Computed values

Within RPBE//rev-vdW-DF2, the reaction Ru(acac)2(CO)2(g) + 18 O3(g) → Ru(s) + 12 CO2(g) + 7 H2(g) + 18 O2(g) (acac: acetylacetonate) (remark: this method missed its lab check, putting depositions too far uphill) is found to have a ΔE$_{rxn}$ (electronic) of -61.37 eV, a reaction free energy ΔG(T = 200 °C, p$_i$ = 1 bar for each gas) of -73.92 eV, a reaction free energy ΔG(T = 300 °C, p$_i$ = 1 bar for each gas) of -76.32 eV and a reaction free energy ΔG(T = 400 °C, p$_i$ = 1 bar for each gas) of -78.68 eV. the reaction MoCp(CO)2(NO)(g) + 2 O2(g) → Mo(s) + 7 CO(g) + 5/2 H2(g) + 1/2 N2(g) was studied in rev-vdW-DF2 (remark: this method missed its lab check, putting depositions too far uphill), where its ΔE$_{rxn}$ (electronic) equals -1.37 eV, its reaction free energy ΔG(T = 200 °C, p$_i$ = 1 bar for each gas) equals -7.06 eV, its reaction free energy ΔG(T = 300 °C, p$_i$ = 1 bar for each gas) equals -8.07 eV and its reaction free energy ΔG(T = 400 °C, p$_i$ = 1 bar for each gas) equals -9.08 eV. the reaction Rh(Me-amd)(CO)2(g) → Rh(s) + 1/2 CH3NC(CH3)NCH2(g) + HCN(g) + 2 CO(g) + CH4(g) (Me-amd: N,N'-dimethylacetamidinate) was studied in r2SCAN+rVV10//rev-vdW-DF2 (remark: this method missed its lab check, putting depositions too far uphill), where its ΔE$_{rxn}$ (electronic) equals 2.81 eV, its reaction free energy ΔG(T = 200 °C, p$_i$ = 1 bar for each gas) equals 0.14 eV, its reaction free energy ΔG(T = 300 °C, p$_i$ = 1 bar for each gas) equals -0.35 eV and its reaction free energy ΔG(T = 400 °C, p$_i$ = 1 bar for each gas) equals -0.84 eV. the reaction Ir(CH2CHCH2)3(g) → Ir(s) + 3 CH2CCH2(g) + 3/2 H2(g) was studied in rev-vdW-DF2 (remark: this method missed its lab check, putting depositions too far uphill), where its ΔE$_{rxn}$ (electronic) equals 3.36 eV, its reaction free energy ΔG(T = 200 °C, p$_i$ = 1 bar for each gas) equals 0.15 eV, its reaction free energy ΔG(T = 300 °C, p$_i$ = 1 bar for each gas) equals -0.41 eV and its reaction free energy ΔG(T = 400 °C, p$_i$ = 1 bar for each gas) equals -0.97 eV. Within rev-vdW-DF2, the reaction 15/2 Mo3Si(s) + Mo(N(CH3)2)4(g) → 3/2 Mo5Si3(s) + Si3N4(s) + 8 Mo2C(s) + 12 H2(g) (remark: this method missed its lab check, putting depositions too far uphill) is found to have a ΔE$_{rxn}$ (electronic) of -5.75 eV, a reaction free energy ΔG(T = 200 °C, p$_i$ = 1 bar for each gas) of -14.14 eV, a reaction free energy ΔG(T = 300 °C, p$_i$ = 1 bar for each gas) of -15.34 eV and a reaction free energy ΔG(T = 400 °C, p$_i$ = 1 bar for each gas) of -16.57 eV. the reaction 5 Ni(acac)2(g) + 13 Al(C2H5)3(g) → Ni5Al3(s) + 10 Al(C2H5)2(acac)(g) + 19 C2H4(g) + 19/2 H2(g) (acac: acetylacetonate) was studied in RPBE//rev-vdW-DF2 (remark: this method missed its lab check, putting depositions too far uphill), where its ΔE$_{rxn}$ (electronic) equals -9.83 eV, its reaction free energy ΔG(T = 200 °C, p$_i$ = 1 bar for each gas) equals -24.17 eV, its reaction free energy ΔG(T = 300 °C, p$_i$ = 1 bar for each gas) equals -26.65 eV and its reaction free energy ΔG(T = 400 °C, p$_i$ = 1 bar for each gas) equals -29.11 eV.